DFT results

We ran r2SCAN meta-GGA on the (001) LaBa$_{3}$B$_{24}$ surface (#123) (terminated by a half-occupied layer of Ba over B, 4 B, B, Ba, B, 4 B, B and La) and found that its work function Φ is 2.45 eV.
We ran r2SCAN meta-GGA on the (100) surface of LiGe (I41/a) (ending in Li over Ge, Li and Ge) and found that its work function Φ is 3.66 eV.